Simulation summary

| Compound | Case | Functional | on-site force constant along the stiffest axis (all other atoms fixed) [eV/Å²] | on-site force constant along the intermediate principal axis (all other atoms fixed) [eV/Å²] | Self-force constant along the softest principal axis with the rest of the lattice frozen [eV/Å²] | Harmonic zero-point energy difference (H minus D) [meV] |
|---|---|---|---|---|---|---|
| c-elemental silicon | O–H defect pair (O_i–H_i), charge +1, Cs symmetry, atom: the defect's H, with 2 Si as neighbours | r2SCAN meta-GGA | 13.9 | 4.12 | 0.71 | 61 |
| 4H-carborundum | H–C defect pair (H_i–C_i), 4H polytype, charge +1, Cs symmetry, atom: the defect's H, with 1 C as neighbours | r2SCAN meta-GGA | 30.2 | 7.46 | 4.98 | 96 |